Calculated properties

With r2SCAN, we obtain for CuCdInS$_3$ (Cm) an average distance from the In site to its 4 nearest neighbors of 2.492 angstrom.

Calculations on delafossite AgAlO2 (R-3m) (+1% biaxial strain in the (0001) plane) with r2SCAN yield a strain energy of 2.413 meV atom⁻¹ and a direction-averaged in-plane stress σ$_{ip}$ (positive for tension) of 3.751 GPa.